Formula & Symmetry & Method & Result \\
\hline
double perovskite Sr$_2$GdTaO$_6$ & - & r²SCAN+rVV10 & elongation of the Wulff shape 1.01; degree of flatness of the equilibrium particle shape 1.02; relative area of the most exposed facet family in the Wulff construction 24 %; surface energy weighted by Wulff facet area fractions 1.36 J/m2; ΔE$_f$ (5 nm particle) -3.331 eV/atom; particle sphericity from the Wulff construction 0.94 \\
ordered CaHg$_{1.5}$Cd$_{0.5}$O$_3$ & #12 & DFT (r2SCAN) & elongation of the Wulff shape 2.16; degree of flatness of the equilibrium particle shape 1; relative area of the most exposed facet family in the Wulff construction 67 %; surface energy weighted by Wulff facet area fractions 0.45 J/m2; ΔE$_f$ (5 nm particle) -1.483 eV/atom; particle sphericity from the Wulff construction 0.73 \\
Ru$_4$Si$_3$ & #62 & DFT (r2SCAN) & elongation of the Wulff shape 1.02; degree of flatness of the equilibrium particle shape 1; relative area of the most exposed facet family in the Wulff construction 32 %; surface energy weighted by Wulff facet area fractions 2.19 J/m2; ΔE$_f$ (5 nm particle) -0.333 eV/atom; particle sphericity from the Wulff construction 0.94 \\
Ta$_8$InTe & #123 & r²SCAN+rVV10 & elongation of the Wulff shape 1; degree of flatness of the equilibrium particle shape 6.45; relative area of the most exposed facet family in the Wulff construction 78 %; surface energy weighted by Wulff facet area fractions 0.69 J/m2; ΔE$_f$ (5 nm particle) 0.139 eV/atom; particle sphericity from the Wulff construction 0.54 \\
Y3Sc2Ga3O12 & Ibca & DFT (r2SCAN) & elongation of the Wulff shape 1.05; degree of flatness of the equilibrium particle shape 1.1; relative area of the most exposed facet family in the Wulff construction 26 %; surface energy weighted by Wulff facet area fractions 1.43 J/m2; ΔE$_f$ (5 nm particle) -3.065 eV/atom; particle sphericity from the Wulff construction 0.95 \\
HfTi3N4 & Cmmm & DFT (r2SCAN) & elongation of the Wulff shape 1.02; degree of flatness of the equilibrium particle shape 1; surface energy weighted by Wulff facet area fractions 1.51 J/m2; ΔE$_f$ (5 nm particle) -1.765 eV/atom; particle sphericity from the Wulff construction 0.81 \\
TlCa2Mo2ReO12 & I41/a & DFT (r2SCAN) & elongation of the Wulff shape 1; degree of flatness of the equilibrium particle shape 1.56; relative area of the most exposed facet family in the Wulff construction 39 %; surface energy weighted by Wulff facet area fractions 0.34 J/m2; ΔE$_f$ (5 nm particle) -2.310 eV/atom; particle sphericity from the Wulff construction 0.90 \\
ScPd$_5$Ga$_2$ & #139 & DFT (r2SCAN) & elongation of the Wulff shape 1; degree of flatness of the equilibrium particle shape 1; surface energy weighted by Wulff facet area fractions 1.48 J/m2; ΔE$_f$ (5 nm particle) -0.600 eV/atom; particle sphericity from the Wulff construction 0.94 \\